- the reaction Mo(CH2CHCH2)Cp(CO)2* → Mo(CH2CCH2)Cp(CO)2* + H* on Mo(321) precovered with 6.6 CO per nm², 1.67 nm² cell: RPBE//rev-vdW-DF2 (remark: the barrier may be far too high, as the path may not begin at the reactant's lowest pose; the clean surface was searched harder than the layer) energy of the transition state less that on the clean surface, both relative to the gas 2.61 eV
- formation of 2 OH_ads from H2O2_ads on the Rh(111) surface initially covered with 1.9 × 10¹⁴ Cp per cm², 1.57 nm² surface supercell: rev-vdW-DF2 (remark: this method missed its lab check on clean surfaces' barriers; the clean surface's value is doubtful; the clean surface's cell may differ in width) energy of the transition state less that on the clean surface, both relative to the gas -0.10 eV
- reaction Ni(CH2CHCH2)2* → Ni(CH2CHCH2)* + CH2CHCH2* on Ni-terminated δ-Ni2Si(100) (axes b < a < c) precovered with 2.9 N(CH3)2 per nm², 1.05 nm² surface supercell: r2SCAN+rVV10//rev-vdW-DF2 (remark: the same calculation in rev-vdW-DF2 missed its lab check on clean surfaces' barriers; the layer rearranges into a higher form than its reference, and a lower one may exist; the clean surface was searched harder than the layer; DFT didn't follow the whole path; it binds differently on the clean surface) energy of the transition state less that on the clean surface, both relative to the gas 1.53 eV
- reaction Ir(cod)(Cp)* → Ir(cod)* + (Cp)* on Ir(211) precovered with 7.7 O per nm², 1.82 nm² cell, cod: 1,5-cyclooctadiene: optB88-vdW//rev-vdW-DF2 (remark: the same calculation in rev-vdW-DF2 missed its lab check on clean surfaces' barriers; the clean surface's value is doubtful; the clean surface was searched harder than the layer; DFT didn't follow the whole path; it binds differently on the clean surface) energy of the transition state less that on the clean surface, both relative to the gas 1.33 eV